crystal  space group  functional  remark  DOS within ~0.4 eV of EF [states/eV per atom]
trigonal Sb₈Se₃S  P3m1, No. 156  PBE+D3(BJ)  doubtful  0.443
monoclinic Re₃SnS₆Se₂  Pm, No. 6  DFT (LDA)  -  0.322